| formula | space group | case | method | remark | result |
|---|---|---|---|---|---|
| Ti6GeSi2 | P31m | neutral V_Ti center (4-fold site), 54-atom supercell | N12 | - | density of states within about 0.4 eV of the Fermi level 0.864 states/eV per atom |
| Al3Ga2RuSc3 | P31m | Zn_Ga center, substituted fraction x = 1/6 | r2SCAN meta-GGA | - | density of states within about 0.4 eV of the Fermi level 0.560 states/eV per atom |
| AlIn2Te4 | I-42m | Ge_In center, substituted fraction x = 1/8 | DFT (PBEsol) | - | density of states within about 0.4 eV of the Fermi level 0.248 states/eV per atom |
| Bi4Ag3MgSr2 | C222 | Ca_Sr center, substituted fraction x = 1/6 | r2SCAN meta-GGA | - | density of states within about 0.4 eV of the Fermi level 0.141 states/eV per atom |
| WCdSe4 | Pnc2 | - | HSE06 hybrid DFT | - | density of states within about 0.4 eV of the Fermi level 0.204 states/eV per atom |
| InAgScY | F-43m | - | optB88-vdW | - | density of states within about 0.4 eV of the Fermi level 0.883 states/eV per atom |
| VMoO5 | P4/n | Br substituting for O (2-fold site), 1 in 20 | DFT (PBEsol) | doubtful | density of states within about 0.4 eV of the Fermi level 0.319 states/eV per atom; net spin moment of the cell 1.004 μB |
| MoTi3Si4 | Cmc21 | - | HISS+SOC | - | density of states within about 0.4 eV of the Fermi level 0.426 states/eV per atom |
| Ga5PtCa | P4/mmm | - | DFT-LDA | - | density of states within about 0.4 eV of the Fermi level 0.302 states/eV per atom |
| Ga3Y | Pm-3m | neutral V_Ga center, 32-atom supercell | DFT-LDA | doubtful | density of states within about 0.4 eV of the Fermi level 0.403 states/eV per atom |
| Nb3Ta3Hf2C8 | C2/m | N_C center (next to 1 Hf, 2 Nb and 3 Ta), N doping level: 12.5% | r2SCAN+SOC | - | density of states within about 0.4 eV of the Fermi level 0.280 states/eV per atom |
| Co8ScMo3 | C2 | far configuration | AM05 | - | density of states within about 0.4 eV of the Fermi level 1.262 states/eV per atom; spin polarisation near the Fermi level -10.77 %; net spin moment of the cell 6.397 μB; largest spin moment on one atom 1.180 μB |
| Mn12La | I4/mmm | neutral V_Mn center (12-fold site), 26-atom supercell | DFT (PBEsol) | doubtful | density of states within about 0.4 eV of the Fermi level 1.324 states/eV per atom |
| Ni2VSi3 | P-4m2 | neutral Si_V center, 24-atom supercell | HSE06 hybrid DFT | - | density of states within about 0.4 eV of the Fermi level 0.265 states/eV per atom; spin polarisation near the Fermi level 32.93 %; net spin moment of the cell 4.794 μB; largest spin moment on one atom 1.685 μB |
| InCu4Ag | F-43m | neutral V_In center, 24-atom supercell | TASK | - | density of states within about 0.4 eV of the Fermi level 0.302 states/eV per atom |
| TaNb5As2P4 | Cm | neutral O interstitial, 36-atom cell | r2SCAN+D3(BJ) | - | density of states within about 0.4 eV of the Fermi level 0.235 states/eV per atom |
| GaNa5Ge2 | P21/m | Cd_Ga center, substituted fraction x = 1/4 | DFT (PBEsol) | - | density of states within about 0.4 eV of the Fermi level 0.324 states/eV per atom |
| Al3Co4Ti2 | P-3m1 | neutral V_Co center (14-fold site), 36-atom supercell | r2SCAN meta-GGA | - | density of states within about 0.4 eV of the Fermi level 0.444 states/eV per atom; spin polarisation near the Fermi level 25.84 %; net spin moment of the cell 14.2 μB; largest spin moment on one atom 1.357 μB |
| YbPd3Pt2 | Cmmm | - | DFT (PBEsol) | doubtful: two programs disagree under PBEsol | density of states within about 0.4 eV of the Fermi level 0.735 states/eV per atom |
| Nb2Co5Ir | I4/mmm | - | r2SCAN+rVV10 | - | density of states within about 0.4 eV of the Fermi level 0.779 states/eV per atom; energy of mixing from NbIr3 and NbCo3 in the Pm-3m structure 15.33 meV/atom |
| AlPd2 | Pnma | Ga_Pd center (site 2 of 2), substituted fraction x = 1/16 | vdW-DF2 | - | density of states within about 0.4 eV of the Fermi level 0.274 states/eV per atom |
| Ag6MgCa | Pmm2 | Pb_Ag center (site 3 of 4), substituted fraction x = 1/24 | HSE06 hybrid DFT | - | density of states within about 0.4 eV of the Fermi level 0.235 states/eV per atom |
| B27-TiB | - | Ga_B center, Ga doping level: 12.5% | r2SCAN+rVV10 | - | density of states within about 0.4 eV of the Fermi level 0.475 states/eV per atom |
| In3MnZr | P2/m | - | r2SCAN meta-GGA | not the ground state | density of states within about 0.4 eV of the Fermi level 0.480 states/eV per atom; spin polarisation near the Fermi level -14.25 %; largest spin moment on one atom 4.206 μB; energy of mixing from Mn2In3 and Zr2In3 in the P4/m structure -3.640 meV/atom |